DFT results

Calculations on Ta2SiGe (Pmm2) with DFT (PBE) yield a mean density of states in a window of roughly ±0.4 eV centred on E_F of 0.403 states/eV per atom. Calculations on the Ca-Al-In compound CaAlIn (Imma) (1 + 1 superlattice) with r2SCAN meta-GGA yield a mean bond length at the In site for 6-fold coordination of 2.968 angstrom. Calculations on GaBiSb2Se6 (P1) (2 + 2 superlattice) with MACE-MPA-0 (machine-learned potential) yield a volume of 31.7 A^3/atom. With DFT-LDA, we obtain for an atomically thin sheet of VAsBr a mean density of states in a window of roughly ±0.2 eV centred on E_F of 0.963 states/eV per atom, a spin polarisation in the vicinity of the Fermi level of -16.29 % and a highest spin magnetic moment among all atomic sites of 0.459 Bohr magnetons. With PBE+D3(BJ), we obtain for an atomically thin sheet of platinum disulfide an ionization potential (IP) of 6.34 eV. Calculations on MgSeO (R3m) with MACE-MPA-0 (machine-learned potential) yield a volume of 16.4 A^3/atom. With PW91, we obtain for the yttrium tantalum niobium oxide Y2TaNbO8 (P1) (1 + 1 superlattice) a hole eff. mass (directional harmonic avg.) of 1.905 m_e. With DFT (PBE), we obtain for CoNiTa4 (P4/mmm) (1 + 1 superlattice) a net magnetic moment μ of 0.16 Bohr magnetons per atom.